Task: estimate the PET-OMAD-S (machine-learned potential) result for orthorhombic ZrTi5AlSb2 (Amm2).
Answer: VRH shear modulus G 45.01 GPa, modulus of elasticity (Hill average) 118.9 GPa, Hill-averaged Poisson ratio 0.321, isotropic aggregate VP 5.340 km s⁻¹, speed of sound (shear waves, polycrystal) 2.742 km s⁻¹ and Debye characteristic temperature from elastic data 345.5 K

Q: What does SevenNet-l3i5 (machine-learned potential) give for rhombohedral SrPdCl6 (R-3)?
A: The VRH shear modulus G is 4.60 GPa, the modulus of elasticity (Hill average) is 12.79 GPa, the C11 is 29.44 GPa, the C12 is 14.64 GPa, the C13 is 14.89 GPa and the C33 is 26.67 GPa.

Task: estimate the PET-OMAD-S (machine-learned potential) result for Ga5Sb2AsTe3 (Pmm2).
Answer: VRH shear modulus G 22.34 GPa, modulus of elasticity (Hill average) 55.64 GPa, Hill-averaged Poisson ratio 0.245, isotropic aggregate VP 3.449 km s⁻¹, speed of sound (shear waves, polycrystal) 2.005 km s⁻¹ and Debye characteristic temperature from elastic data 216.8 K

Task: estimate the MACE-MPA-0 (machine-learned potential) result for orthorhombic OsFeNi4 (Pmmm).
Answer: VRH shear modulus G 115.1 GPa, modulus of elasticity (Hill average) 297.6 GPa, Hill-averaged Poisson ratio 0.293, isotropic aggregate VP 5.884 km s⁻¹, speed of sound (shear waves, polycrystal) 3.183 km s⁻¹ and Debye characteristic temperature from elastic data 465.6 K

Q: What does GFN1-xTB (tight binding) give for orthorhombic TaW7 (Cmmm)?
A: The VRH shear modulus G is 157.7 GPa, the modulus of elasticity (Hill average) is 407.5 GPa, the total energy with respect to the Immm structure is -137.5 meV atom⁻¹, the Hill-averaged Poisson ratio is 0.293, the isotropic aggregate VP is 5.409 km s⁻¹ and the speed of sound (shear waves, polycrystal) is 2.929 km s⁻¹.

Q: What does PBEsol give for tetragonal ordered In0.6Ga0.4Sb (I-4m2)?
A: The VRH shear modulus G is 23.41 GPa, the modulus of elasticity (Hill average) is 59.99 GPa, the C11 is 80.09 GPa, the C12 is 21.71 GPa, the C13 is 35.04 GPa and the C33 is 67.62 GPa.

Task: estimate the SevenNet-l3i5 (machine-learned potential) result for orthorhombic NbCo6Al5 (Cmmm).
Answer: VRH shear modulus G 69.22 GPa, modulus of elasticity (Hill average) 183.5 GPa, Hill-averaged Poisson ratio 0.325, isotropic aggregate VP 6.375 km s⁻¹, speed of sound (shear waves, polycrystal) 3.244 km s⁻¹ and Debye characteristic temperature from elastic data 469.7 K

Task: estimate the Stillinger-Weber (force field) result for orthorhombic Zn6SSe2Te3 (Aem2).
Answer: VRH shear modulus G 32.45 GPa, modulus of elasticity (Hill average) 85.70 GPa, maximum zone-centre phonon frequency ω_max of the modelled cell 408.3 1/cm, energy relative to the ordered Pmm2 structure -0.750 meV atom⁻¹, Hill-averaged Poisson ratio 0.321 and isotropic aggregate VP 4.812 km s⁻¹